Br₂/m-ZrO₂(1̄11) (clean surface), molecular adsorbate, areal density 0.75 nm⁻² by r2SCAN+rVV10 (remark: at best metastable, as a reacted form is lower in r2SCAN+rVV10) -> shortest Br-Zr bond length between adsorbate and surface 2.77 angstrom, maximum adsorption-induced Br–Br bond length change 0.085 angstrom